r2SCAN+rVV10 on rev-vdW-DF2 geometries predicts that an ordered monolayer of the phosphonic acid C11H26NO3P (R-PO(OH)2 → RPO3H* + H*, R = 11-aminoundecyl, H* on a surface anion) on bare AlN(10-10) surface (coverage 2.59 molecules nm⁻², 2 per surface cell) (remark: this kind of calculation missed its lab check; such changes were mostly too negative; protons moved, so the layer isn't quite the equation's product) has a change in work function on coating (the step in the vacuum level, with no band bending) of 0.94 eV.

optB88-vdW on rev-vdW-DF2 geometries gives an ordered monolayer of the phosphonic acid C6H7O3P (R-PO(OH)2 → RPO3H* + ½ H2, R = phenyl) on bare TiC(100) surface (coverage 3.06 molecules nm⁻², 2 per surface cell) (remark: this kind of calculation missed its lab check; such changes were mostly too negative; noisy by about 0.05 eV) a change in work function on coating of -0.37 eV.

rev-vdW-DF2 gives an ordered monolayer of the alkyne C8H6 (R-C≡CH → RCC* + ½ H2, R = phenyl) on bare Ir(111) surface (coverage 5.24 molecules nm⁻², 2 per surface cell) (remark: this kind of calculation missed its lab check; such changes were mostly too negative) a change in work function on coating of -2.56 eV.

rev-vdW-DF2 predicts that an ordered monolayer of the carboxylic acid C5H10O2 (R-COOH → RCOO* + ½ H2, R = butyl) on bare RuAl(110) surface (coverage 3.19 molecules nm⁻², 2 per surface cell) (remark: this kind of calculation missed its lab check; r2SCAN+rVV10's magnetism here may be an artefact; such changes were mostly too negative) has a change in work function on coating of -1.15 eV.